Task: estimate the HSE06 with r²SCAN's spin-orbit shift result for the WSi$_{2}$N$_{4}$/In2Se3-up vdW heterojunction.
Answer: calculated band gap of In$_{2}$Se$_{3}$-up 1.50 eV and calculated band gap of WSi$_{2}$N$_{4}$ 2.73 eV

Task: estimate the r²SCAN+rVV10 with HSE06 band edges result for an Au(111)/MgTe(10-10) stack (remark: this method failed a lab check: a barrier's change between two metals on one substrate).
Answer: n-type Schottky barrier 1.72 eV and p-type Schottky barrier 1.39 eV

Q: What does a dielectric-dependent hybrid + SOC give for a NaNbO$_{3}$/CaZr$_{0.75}$Ti$_{0.25}$O$_{3}$ heterostructure on a (001) CaZr$_{0.75}$Ti$_{0.25}$O$_{3}$ substrate (remark: this method failed a lab check: barrier for electrons)?
A: The conduction band offset ΔE$_{c}$ (positive if lower in NaNbO$_{3}$) is 1.27 eV.

Q: What does r²SCAN+rVV10 give for SrZnF$_{4}$(001) on a SrTiO$_{3}$(100) substrate?
A: The work of separation (WoS) is 1.35 J m⁻², the shortest interfacial contact distance is 2.02 Å and the interface dipole (ID) is 0.375 eV.

Q: What does r²SCAN+rVV10 give for the WO$_{3}$(010) (monoclinic tungsten trioxide type)/Rh(001) interface?
A: The interfacial distance is 1.55 Å.

Task: estimate the HSE06 + SOC result for a Ge/Zn$_{0.1875}$Cd$_{0.8125}$S heterostructure on a (110) Ge substrate (remark: this method failed a lab check: barrier for electrons).
Answer: conduction band offset ΔE$_{c}$ (positive if lower in Ge) -0.381 eV

Q: What does HSE06 + SOC give for an In$_{0.25}$Al$_{0.75}$N/Al$_{0.3125}$Ga$_{0.6875}$N heterostructure on a (0001) GaN substrate?
A: The calculated band gap of Al$_{0.3125}$Ga$_{0.6875}$N is 3.80 eV.

Q: What does r²SCAN+rVV10 with HSE06 band edges give for Ga$_{2}$AsP(100) [zincblende (110)]/AlGaAs$_{2}$(100) [zincblende (110)]?
A: The valence band offset ΔE$_{v}$ (positive if lower in AlGaAs$_{2}$) is 0.0750 eV and the conduction band offset ΔE$_{c}$ (positive if lower in AlGaAs$_{2}$) is 0.0848 eV.